Relaxed structures from a DFT study of the reaction H* + H* → H2(g) (recombinative desorption) at two bonded surface atoms (B-H and N-H) on otherwise clean GaN(10-10)

They can include metastable forms and reference structures, such as a clean host or a free molecule. Learned potentials proposed many of the starting structures, and made any amorphous part.

A slab (BGa47H18N48), relaxed in r2SCAN+rVV10 with the first 48 atoms held:
114
Lattice="12.7076 0 0 0 10.3482 0 0 0 22.5" pbc="T T F"
H 0 4.658 6
H 3.177 4.658 6
H 6.354 4.658 6
H 9.531 4.658 6
H 0 9.832 6
H 3.177 9.832 6
H 6.354 9.832 6
H 9.531 9.832 6
H 0 2.281 6.529
H 3.177 2.281 6.529
H 6.354 2.281 6.529
H 9.531 2.281 6.529
H 0 7.455 6.529
H 3.177 7.455 6.529
H 6.354 7.455 6.529
H 9.531 7.455 6.529
Ga 0 0 7.483
Ga 3.177 0 7.483
Ga 6.354 0 7.483
Ga 9.531 0 7.483
N 0 1.949 7.483
N 3.177 1.949 7.483
N 6.354 1.949 7.483
N 9.531 1.949 7.483
Ga 0 5.174 7.483
Ga 3.177 5.174 7.483
Ga 6.354 5.174 7.483
Ga 9.531 5.174 7.483
N 0 7.123 7.483
N 3.177 7.123 7.483
N 6.354 7.123 7.483
N 9.531 7.123 7.483
Ga 1.589 2.587 8.4
Ga 4.765 2.587 8.4
Ga 7.942 2.587 8.4
Ga 11.119 2.587 8.4
N 1.589 4.536 8.4
N 4.765 4.536 8.4
N 7.942 4.536 8.4
N 11.119 4.536 8.4
Ga 1.589 7.761 8.4
Ga 4.765 7.761 8.4
Ga 7.942 7.761 8.4
Ga 11.119 7.761 8.4
N 1.589 9.71 8.4
N 4.765 9.71 8.4
N 7.942 9.71 8.4
N 11.119 9.71 8.4
N 1.606 1.928 10.232
N 4.765 1.911 10.186
N 7.925 1.928 10.232
N 11.119 1.929 10.232
Ga 1.586 5.132 10.24
Ga 4.765 5.147 10.221
Ga 7.945 5.132 10.24
N 1.592 7.098 10.225
N 4.765 7.106 10.222
N 7.938 7.098 10.225
N 11.119 7.095 10.225
Ga 1.595 10.31 10.25
Ga 4.765 10.304 10.242
Ga 7.936 10.31 10.25
Ga 11.119 10.309 10.247
Ga 11.119 5.128 10.253
Ga 0.015 2.585 11.117
Ga 3.223 2.571 11.123
Ga 6.308 2.571 11.123
Ga 9.516 2.585 11.117
N 3.189 4.515 11.131
N 6.341 4.515 11.131
Ga 0.001 7.757 11.113
Ga 3.179 7.769 11.111
Ga 6.352 7.769 11.111
Ga 9.53 7.757 11.113
N 0.006 4.523 11.171
N 9.525 4.523 11.17
N 0.002 9.694 11.159
N 3.183 9.704 11.177
N 6.348 9.704 11.177
N 9.529 9.693 11.159
N 0.046 1.907 13.012
N 9.484 1.908 13.011
N 3.395 1.987 13.001
N 6.136 1.987 13.001
Ga 3.165 5.067 13.003
Ga 6.366 5.067 13.003
N 3.192 7.022 13.005
N 6.339 7.023 13.005
N 0.013 7.072 13.013
N 9.518 7.072 13.012
Ga 3.227 0.02 13.108
Ga 6.303 0.02 13.108
Ga 0.014 5.113 13.103
Ga 9.517 5.113 13.103
Ga 0.011 10.306 13.08
Ga 9.52 10.306 13.079
Ga 1.703 2.684 13.629
Ga 7.827 2.684 13.629
Ga 11.119 2.702 13.635
Ga 1.614 7.904 13.626
Ga 4.765 7.889 13.609
Ga 7.917 7.904 13.626
Ga 11.119 7.895 13.634
B 4.765 2.558 13.707
N 4.765 4.194 13.733
N 1.618 4.483 13.888
N 7.913 4.483 13.887
N 11.119 4.497 13.885
N 1.618 9.702 13.858
N 4.765 9.653 13.907
N 7.912 9.702 13.858
N 11.119 9.691 13.874
H 4.765 4.406 14.73
H 4.765 2.189 14.86

A slab (BGa47H16N48), relaxed in r2SCAN+rVV10 with the first 48 atoms held:
112
Lattice="12.7076 0 0 0 10.3482 0 0 0 22.5" pbc="T T F"
H 0 4.658 6
H 3.177 4.658 6
H 6.354 4.658 6
H 9.531 4.658 6
H 0 9.832 6
H 3.177 9.832 6
H 6.354 9.832 6
H 9.531 9.832 6
H 0 2.281 6.529
H 3.177 2.281 6.529
H 6.354 2.281 6.529
H 9.531 2.281 6.529
H 0 7.455 6.529
H 3.177 7.455 6.529
H 6.354 7.455 6.529
H 9.531 7.455 6.529
Ga 0 0 7.483
Ga 3.177 0 7.483
Ga 6.354 0 7.483
Ga 9.531 0 7.483
N 0 1.949 7.483
N 3.177 1.949 7.483
N 6.354 1.949 7.483
N 9.531 1.949 7.483
Ga 0 5.174 7.483
Ga 3.177 5.174 7.483
Ga 6.354 5.174 7.483
Ga 9.531 5.174 7.483
N 0 7.123 7.483
N 3.177 7.123 7.483
N 6.354 7.123 7.483
N 9.531 7.123 7.483
Ga 1.589 2.587 8.4
Ga 4.765 2.587 8.4
Ga 7.942 2.587 8.4
Ga 11.119 2.587 8.4
N 1.589 4.536 8.4
N 4.765 4.536 8.4
N 7.942 4.536 8.4
N 11.119 4.536 8.4
Ga 1.589 7.761 8.4
Ga 4.765 7.761 8.4
Ga 7.942 7.761 8.4
Ga 11.119 7.761 8.4
N 1.589 9.71 8.4
N 4.765 9.71 8.4
N 7.942 9.71 8.4
N 11.119 9.71 8.4
N 1.602 1.921 10.234
N 4.765 1.912 10.194
N 7.928 1.921 10.234
N 11.119 1.928 10.234
Ga 1.581 5.137 10.238
Ga 4.765 5.14 10.231
Ga 7.95 5.137 10.238
N 1.591 7.102 10.225
N 4.765 7.102 10.222
N 7.94 7.103 10.225
N 11.119 7.095 10.225
Ga 4.765 10.301 10.242
Ga 11.119 10.308 10.247
Ga 11.119 5.128 10.252
Ga 1.596 10.302 10.252
Ga 7.935 10.302 10.252
Ga 0.013 2.588 11.12
Ga 3.208 2.591 11.096
Ga 6.323 2.591 11.096
Ga 9.518 2.587 11.12
N 3.17 4.522 11.12
N 6.361 4.522 11.12
Ga 0 7.757 11.115
Ga 3.181 7.756 11.119
Ga 6.35 7.756 11.119
Ga 9.53 7.757 11.115
N 0.003 4.523 11.168
N 9.528 4.523 11.168
N 0.001 9.693 11.16
N 3.186 9.698 11.179
N 6.345 9.698 11.179
N 9.53 9.693 11.16
N 0.055 1.906 13.014
N 9.475 1.906 13.014
N 3.425 1.977 13.021
N 6.106 1.977 13.021
Ga 3.196 5.047 13.044
Ga 6.334 5.047 13.044
N 3.196 7.012 13.012
N 6.334 7.012 13.012
N 0.013 7.074 13.014
N 9.518 7.074 13.014
Ga 3.239 0.001 13.105
Ga 6.292 0.001 13.105
Ga 0.015 5.113 13.099
Ga 9.516 5.112 13.099
Ga 0.013 10.304 13.079
Ga 9.518 10.304 13.079
B 4.765 2.722 13.336
Ga 1.71 2.695 13.634
Ga 7.821 2.695 13.634
Ga 11.119 2.699 13.638
N 4.765 4.109 13.578
Ga 1.619 7.897 13.629
Ga 4.765 7.873 13.631
Ga 7.912 7.897 13.628
Ga 11.119 7.895 13.637
N 1.614 4.486 13.885
N 7.917 4.486 13.885
N 11.119 4.494 13.879
N 4.765 9.643 13.929
N 1.624 9.701 13.851
N 7.907 9.701 13.851
N 11.119 9.692 13.872
